Task: estimate the r²SCAN result for the S_N–C_N complex in cubic boron nitride (charge 0, atom: S with 4 B at 1.78 to 1.79 Å, part of the defect).
Answer: net Bader charge on S in the ground state -1.39 e

Task: estimate the r²SCAN result for sulfur interstitial migration in zirconium nitride (ZrN) (Fm-3m) (stable configuration: substitutional S plus the N it ejects, evaluated at the highest-energy saddle for three-dimensional diffusion, 4 N and 4 Zr around S, host N shifted out of lattice positions).
Answer: partial charge on sulfur from Bader analysis -1.04 e and QTAIM atomic basin volume of S 14.9 Å^3

Q: What does r2SCAN on r2SCAN+rVV10 geometries give for an S atom (bonded to 2 O, and to 2 Ru of the surface) of intact adsorbed SO2 on Ru(0001), with a full layer of H in fcc hollows (coverage 0.99 per nm²) (remark: a bond of the surface opens)?
A: The S Bader charge (ground state) is 1.89 e, the Bader charge of S with the core hole (hole charge included) is 1.37 e and the adsorbate Bader electron gain in the core-hole state (overstates charge transfer) is 0.95.

Task: estimate the r²SCAN result for the S_Ge–Ga_Ge complex in germanium-I (at the measured lattice, charge +1, atom: S with 3 Ge at 2.48 to 2.49 Å and 1 Ga at 2.60 Å, part of the defect).
Answer: net Bader charge on S in the ground state -0.80 e

Q: What does r2SCAN on r2SCAN+rVV10 geometries give for an S atom (bonded to 4 F, and to Cu of the surface) of intact adsorbed SF4 on pristine Cu(111) (adsorbate coverage of 1.14 per nm²)?
A: The S Bader charge (ground state) is 2.38 e, the Bader charge of S with the core hole (hole charge included) is 1.61 e and the adsorbate Bader electron gain in the core-hole state (overstates charge transfer) is 1.08.

Q: What does r²SCAN give for Al_Zn in zinc blende ZnS (charge state +1)?
A: The mean Bader charge per atom for 4 S atoms lying 2.3 Å from the defect center is -1.17 e and the mean Bader charge per atom for 11 Zn atoms lying 3.8 Å from the defect center is 0.94 e.

Task: estimate the r²SCAN result for one sulfur atom introduced into the amorphous Ti35Si22N43 structure (in one cell, at the most stable site, with nearby atoms Ti 2.44, Ti 2.48, Ti 2.51, Ti 2.56, N 2.72, Ti 2.77 Å away) (remark: a most stable site has a host atom moved to another place, and a lower one may have been missed; a learned potential made the glass).
Answer: S net atomic charge (Bader partitioning) -1.22 e, approximate partial atomic volume of sulfur 14.8 Å^3, difference in total cell moment, with added S minus host alone 2.52 Bohr magnetons and displacement of the most displaced host atom (Ti) 2.07 Å

Q: What does r²SCAN give for S_i in titanium disilicide (TiSi2) (Cmcm) (lowest-energy site, S coordinated by 3 Si and 2 Ti)?
A: The partial charge on sulfur from Bader analysis is -1.82 e and the QTAIM atomic basin volume of S is 16.9 Å^3.

Task: estimate the r²SCAN result for sulfur interstitial migration in tantalum nitride (TaN) (P-62m) (at the highest saddle along [001] from the kick-out minimum (S in the N site), S with 4 Ta and 2 N nearest neighbours, displaced Ta and N host atoms).
Answer: partial charge on sulfur from Bader analysis -1.06 e and QTAIM atomic basin volume of S 15.6 Å^3

Q: What does r2SCAN on r2SCAN+rVV10 geometries give for an S atom (bonded to 2 O, and to Ni of the surface) of intact adsorbed SO2 on clean (010) face of orthorhombic NiSi (Pnma, shortest axis b) (adsorbate coverage of 0.89 per nm²) (remark: the thin slab distorts; the surface is metastable, as it has a lower form)?
A: The S Bader charge (ground state) is 1.25 e, the Bader charge of S with the core hole (hole charge included) is 0.82 e and the adsorbate Bader electron gain in the core-hole state (overstates charge transfer) is 0.82.

Q: What does r²SCAN give for S_Mo in molybdenum (Mo) (Im-3m) (108-atom host supercell)?
A: The partial charge on sulfur from Bader analysis is -1.04 e, the shortest S-Mo interatomic distance is 2.60 Å, the offset Δr(S) from the lattice site is 0.20 Å, the CN(S) is 8, the V_rel is -2.4 Å^3 and the algebraically smallest principal value of the double-force tensor is -4.3 eV.